First-principles data

Sc2AlInSi4O14 (C2) by MS2 (remark: doubtful: it includes the strain energy of another functional's geometry) → formation enthalpy -2.84 eV/atom
Al4PAs3 (Amm2), neutral As interstitial, 64-atom cell by DFT (PBEsol) → largest host-atom relaxation distance 1.112 angstrom
NiBr2 (R-3m), sheet, 1 layer by rVV10 → magnetization M 0.67 Bohr magnetons per atom
TiPt3 (Cmmm), neutral V_Pt center (site 2 of 2), under -0.5% of biaxial strain in the (110) plane, 32-atom cell by DFT (PBEsol) → mean outward relaxation of the nearest neighbours around the defect -0.055 angstrom, largest host-atom relaxation distance 0.081 angstrom